Q: What does optPBE-vdW give for Y2CoNi3Si3Ge (space group P-4m2) (remark: doubtful: it includes the strain energy of another functional's geometry)?
A: The mixing energy relative to Y<sub>2</sub>CoNi<sub>3</sub>Ge<sub>4</sub> and Y<sub>2</sub>CoNi<sub>3</sub>Si<sub>4</sub> in the P-4m2 structure is 7.906 meV per atom.